Within PBEsol on r2SCAN geometries, Re dissolved in TiB2 [P6/mmm] (rich limits from the elemental reference phases or the onset of spontaneous vacancy formation, neglecting secondary compound phases) (remark: the same calculation in r2SCAN missed its lab check; may not be converged with the cell's size; this route is in doubt) is found to have a Ti-rich equilibrium activation enthalpy of diffusion via V_Ti, with its most stable site as the zero of energy of 12.10 eV and an activation energy for Ti-vacancy-mediated diffusion at equilibrium under B-rich conditions, referenced to the most stable site of 8.72 eV.